Simulation summary

At the DFT-PBE level, orthorhombic MnS<sub>2</sub> [No. 62] shows a net magnetization of 0.00 Bohr magnetons per atom. According to DFT-PBEsol, triclinic CuF<sub>12</sub>FeRh<sub>2</sub> [No. 2] has a net magnetization of 0.44 Bohr magnetons per atom. According to DFT-PBEsol, orthorhombic CoFe<sub>2</sub> [No. 69] has a net magnetization of 2.27 Bohr magnetons per atom. At the DFT-r2SCAN level, Ni shows a net magnetization of 0.68 Bohr magnetons per atom. In the lab, it shows a saturation moment per atom of 0.604 μB (fcc, 0 K).